formula & space group & case & functional & lowest optical phonon at the zone centre (negative if imaginary) [cm⁻¹] \\
\hline
ordered In$_{0.5}$Al$_{0.5}$As$_{0.5}$Sb$_{0.5}$ & Pmm2 & +3.6% axial strain in the [001] direction & MACE-MPA-0+D3(BJ) (machine-learned potential) & 52.52 \\
Pt$_{3}$CoGeSi$_{3}$ & Pm & - & MACE-MPA-0 (machine-learned potential) & 44.79 \\
germanium monosulfide & - & sheet & PET-OMAD-S (machine-learned potential) & 86.37 \\
Al3PAs2 & I-4m2 & - & PET-OMAD-S (machine-learned potential) & 83.19 \\